First-principles data

gaseous CF2Cl2 (name: dichlorodifluoromethane) was studied in binary-encounter-Bethe (BEB) theory on G0W0 levels//ωB97X-D3(BJ) (remark: not checked against measurements), where its total electron-impact ionization cross section at 15 eV equals 0.654 Å², its total electron-impact ionization cross section at 20 eV equals 2.48 Å², its total electron-impact ionization cross section at 30 eV equals 5.68 Å², its total electron-impact ionization cross section at 50 eV equals 8.79 Å², its total electron-impact ionization cross section at 70 eV equals 9.76 Å² and its total electron-impact ionization cross section at 100 eV equals 9.87 Å².
Within r2SCAN+rVV10, a shorted capacitor of wurtzite Al0.67Sc0.33N (0001) between Ti-ended TiN(111) electrodes (8 cation planes thick, ordered alloy with zigzag chains of the rarer cation, rock-salt TiN strained to fit the film, abrupt single-domain model, with Sc in place of all the outermost cations at its top interface, polarized toward the top interface, planes counted from the interface that the polarization points away from) (remark: not checked against measurements; the electrode is strained by up to 5.6%) is found to have a mean cation Bader charge in cation plane 1 of 2.14 e, a mean cation Bader charge in cation plane 2 of 2.23 e, a mean cation Bader charge in cation plane 3 of 2.23 e, a mean cation Bader charge in cation plane 4 of 2.23 e, a mean cation Bader charge in cation plane 5 of 2.23 e and a mean cation Bader charge in cation plane 6 of 2.22 e.
SiH2I adsorbed on Si-terminated MnP-type RhSi(011) (axes b < a < c) precovered with 4.4 CH2CHCH2 per nm² (1.58 nm² cell) was studied in optB88-vdW//rev-vdW-DF2 (remark: the same calculation in rev-vdW-DF2 missed its lab check on clean surfaces; the layer rearranges into a higher form than its reference, and a lower one may exist), where its formation energy (against SiH4(g), HI(g) and H2(g)) equals -1.18 eV and its change in adsorption energy from the clean surface (positive if weaker) equals 1.06 eV.
Within RPBE, V/Ru(0001) (single adatom) (remark: the same calculation in r2SCAN+rVV10 missed its lab check on barriers) is found to have a hopping diffusion barrier in the easiest direction of 0.443 eV.
Within RPBE, O diffusion along the Σ5 (001) twist grain boundary in bcc W (remark: the same calculation in r2SCAN missed its lab check) is found to have an energy of the substitutional O above the most stable state of O there of 1.02 eV and an energy of the interstitial O above the most stable state of O there of 0.00 eV.
Within RPBE//r2SCAN+rVV10, the reaction Ca* + 2 HCl(g) + 2 NH3(g) → Ca vacancy holding 2 H + CaCl2(NH3)2(g) at a top Ca atom (originally bonded to 5 O) on CaO (100) surface, no adsorbates (cell area 1.37 nm²) (remark: not checked against measurements) is found to have an overall reaction energy per atom removed of -1.96 eV.
the ligand-exchange pathway from NbCl5 + In(CH3)3 to Nb(CH3)Cl4 + In(CH3)2Cl in the gas phase was studied in PBE0-D3(BJ)//ωB97X-D3(BJ) (remark: not checked against measurements), where its reaction enthalpy at 298 K equals -43.1 kJ/mol.
Within LAK on r2SCAN geometries, an O atom (bonded to 3 Ga and 1 Zn; 2.72 Å from the defect) at interstitial H (charge -1; as a hydroxyl; nearest metals Ga at 2.4 Å, Ga at 2.5 Å, In at 2.5 Å, Ga at 3.3 Å and Ga at 3.5 Å) in amorphous In-Ga-Zn-O (In:Ga:Zn = 1:4:1) (remark: such values missed their lab check; a learned potential made the glass; the structure isn't a minimum in HSE06; metals trap two of the electrons, and in HSE06 such forms are almost never as stable as charge +1; includes a lasting rearrangement of the glass) is found to have a quadrupole coupling C_Q of ¹⁷O of -1.64 MHz.
Within optB88-vdW//rev-vdW-DF2, the SiI3-elimination step cyclo[CH(SiI3)CHCHCHCH]* → (Cp)* + SiI3* on a Ni/Si-terminated NiSi(010) slab (cell axes ordered b < a < c) (remark: the same calculation in rev-vdW-DF2 missed its lab check) is found to have an activation barrier from the adsorbed reactant of 0.98 eV and an energy of the transition state relative to the gas-phase reactant of -1.53 eV.
Al(CH3CH(CH2)CH3)3 adsorbed on Al/Sc-terminated Al3Sc(111) precovered with 3.4 N(CH3)2 per nm² (A = 2.03 nm²) was studied in rev-vdW-DF2 (remark: this method missed its lab check on clean surfaces), where its adsorption energy (negative if bound) equals -0.46 eV.
Within r2SCAN+rVV10//rev-vdW-DF2, CH3O adsorbed on the Rh(111) surface with 1.9 preadsorbed Cp ligands per nm² (A = 1.57 nm²) (remark: the same calculation in rev-vdW-DF2 missed its lab check on clean surfaces; the slab's lower magnetic state isn't used; the clean surface's cell may differ in width) is found to have a change in adsorption energy from the clean surface (positive if weaker) of 0.17 eV.
A surface Zn atom (bonded to 4 O, and to O of the adsorbate; 1.4 Å below the adsorbate-free surface's top heavy atom) beside reacted acetic acid (split into C2H3O2 (on Zn) and H (on O)) on hydroxylated ZnO(10-10) surface of wurtzite with 3.0 terminal OH, 3.0 bridging OH and 3.0 H2O molecules per nm² (surface coverage 0.75 nm⁻²) was studied in r2SCAN+rVV10 (remark: other products may be lower), where its shortest bond length Zn-O equals 1.99 Å, its longest bond length Zn-O equals 2.06 Å and its bond length Zn-O (to the adsorbate) equals 2.20 Å.
Within r2SCAN meta-GGA, Mg-doped m-Hf0.5Zr0.5O2 (P21/c), 6.25 cat% Mg, with 3.12% compensating O vacancies (lattice-matched to the polar phase's (001) plane under 0% biaxial strain, own minimum-energy orientation, cation disorder from a single Hf15Zr15Mg2O62 SQS) (remark: not checked against measurements) is found to have an energy relative to the polar Pca21 film of -46.1 meV per formula unit.
An O atom (bonded to 1 Ga and 3 Zn; to 1 Ga and 2 Zn without the defect; 3.87 Å from the defect) at an O vacancy (charge 0; the missing O was bonded to 1 Ga and 3 Zn; nearest metals Ga at 1.6 Å, Zn at 1.7 Å, Zn at 2.6 Å, Zn at 2.8 Å and Ga at 3.2 Å) in amorphous Ga-Zn oxide (Ga:Zn = 1:5) was studied in r2SCAN meta-GGA (remark: such values missed their lab check; a learned potential made the glass), where its quadrupole coupling C_Q of ¹⁷O equals 4.49 MHz and its field-gradient asymmetry η equals 0.35.
Se on the N site in cubic boron nitride was studied in HSE06 hybrid DFT (remark: a further charge may be stable; this method missed its lab check), where its highest stable charge equals 1 e and its lowest stable charge equals 0.00 e.
An O atom (bonded to 1 In, 1 Ga and 2 Zn; 3.62 Å from the defect) at an O vacancy (charge +2; the missing O was bonded to 2 In and 1 Zn; nearest metals Zn at 2.2 Å, In at 2.6 Å, In at 2.6 Å, Zn at 2.9 Å and In at 3.1 Å) in amorphous In-Ga-Zn-O (In:Ga:Zn = 3:1:2) was studied in HSE06 on r2SCAN geometries (remark: such values missed their lab check; a learned potential made the glass), where its quadrupole coupling C_Q of ¹⁷O equals 3.48 MHz.